Formula & System & Theory & Remark & Result \\
\hline
β-Si3N4(0001) with 6.0 OH and 6.0 NH per nm² & Cl atom (bonded to Al; accepting an H bond from N, accepting 2 H bonds from O) of intact adsorbed AlMe2Cl, coverage 0.67 per nm² & r2SCAN ΔSCF on r2SCAN+rVV10 geometries & its lab check passed, but had no case like this; the surface is metastable, as it has a lower form; a bond of the surface opens & binding energy E$_b$ of the chlorine 2p3/2 level with respect to the vacuum level of the surface without adsorbates (calibrated to one measured line) 203.82 eV \\
diffusion of Ca along the fcc Rh Σ5 (210)[001] symmetric tilt GB & - & RPBE & the same calculation in r2SCAN missed its lab check & [001] diffusion activation energy, migration plus any defect formation 2.64 eV; [1-20] diffusion activation energy, migration plus any defect formation 3.01 eV \\
surface decomposition of AlHF$_2$* to AlF$_2$* + H* on the Al termination of Ni$_2$Al$_3$(10-11) & - & r2SCAN+rVV10//rev-vdW-DF2 & the same calculation in rev-vdW-DF2 missed its lab check & reaction barrier measured from the adsorbed reactant 0.58 eV; E$_{TS}$ relative to the gas-phase reactant -2.02 eV \\
aqueous-phase oxidation of the Ge-Ge bond of GeH$_2$(GeH$_3$)-GeH$_3$ (Ge cluster model) by H$_2$O$_2$ + F⁻ & 3 more explicit waters, c(etchant) = 1 mol/L, etchant preassembled, oxidation in one step & ωB97M-V/C-PCM//B3LYP-D4 & this method missed its lab check & Gibbs free energy of activation from the separated reactants, 2 × Ge–O formed, Ge–Ge and O–O broken, H transferred, T = 25 °C 161.2 kJ mol⁻¹ \\
reaction Al(C2H5)2(dmap)* → Al(C2H5)(dmap)* + C2H5* on Al-terminated NiAl(100) & dmap: 1-dimethylamino-2-propoxide & RPBE//rev-vdW-DF2 & no saddle was found on the path & ΔE$_{max}$ of the proposed path vs. adsorbed reactant 0.00 eV; maximum energy along the proposed reaction path, relative to the gas-phase reactant -0.42 eV \\
Cl interstitial in 2:1:1 (In:Ga:Zn) amorphous In-Ga-Zn oxide & mean value over the sites & r2SCAN meta-GGA & a learned potential made the glass; not checked against measurements; a lower hop is often missed; one hop doesn't show how mobile it is; the sites that gave a value needn't be typical & lowest barrier to a single site-to-site hop of Cl, q = -1 1.59 eV \\
orthorhombic (Pca2_1) Hf$_{0.5}$Zr$_{0.5}$O$_2$(111) ferroelectric capacitor with Ru(0001) electrodes at zero bias & 6 cation planes thick, ordered alloy, hcp Ru strained to fit the film, abrupt single-domain model, polarization counted from cubic fluorite, with Al in place of the metal of the electrode's first plane at its top interface, at the bottom electrode & r2SCAN+rVV10 & this method missed its lab check; includes any change in the interface's bonding & switching-induced shift of the electron injection barrier (P away from minus toward the electrode) -0.31 eV; effective screening length λ -0.038 angstrom \\
diamond-cubic Ge & B substitutional complexed with a N substitutional, total magnetization (μB): 2 for q = -2, 1 for q = -3 & HISS & one charge is never the lowest (negative U); the spin is unsure; it has rearranged away from the named sites; the pair isn't bound at some charges; such barriers missed their lab check, and real ones can be far lower & electron capture barrier E$_b$ (classical, CCD, initial charge state q = -2) 0.03 eV; nonradiative electron capture barrier in the Marcus approximation, charge state -2 before capture 0.00 eV; Marcus activation energy for hole capture by the defect in charge state -3 0.64 eV \\